cubic Al [Fm-3m, No. 225], I diffusing interstitially, resting configuration: I substitutes for Al and expels it, in I2 gas at 1 bar, ideal dilute solution without compound formation; r2SCAN + harmonic transition-state theory (remark: not checked against measurements; the small cell strains the interstitial, raising its energy; the small cell strains the saddle, raising its energy; one saddle of the network is mostly a move of host atoms, with an assumed prefactor; a lower path may have been missed; reaching this path from the most stable site may cost more); log10 of the permeability in atoms/(m s) (100 °C): -84.0; log10 of the permeability in atoms/(m s) (400 °C): -38.8; log10 of the permeability in atoms/(m s) (800 °C): -17.8
orthorhombic NiSi [Pnma, No. 62], O diffusing interstitially, along the fastest direction [010], p(O2) = 1 bar, assuming a dilute solution and no compound formation; r2SCAN + harmonic transition-state theory (remark: not checked against measurements); log10 of the permeability in atoms/(m s) (100 °C): 10.3; log10 of the permeability in atoms/(m s) (400 °C): 13.5; log10 of the permeability in atoms/(m s) (800 °C): 15.0